{"formula": "tetragonal ordered Si2.5Ge0.5N4", "sg": "No. 82", "xc": "r2SCAN meta-GGA", "ΔHf [eV atom⁻¹]": -1.00}
{"formula": "cubic cesium hexafluoroaluminate", "xc": "DFT (PBEsol)", "ΔHf [eV atom⁻¹]": -3.16}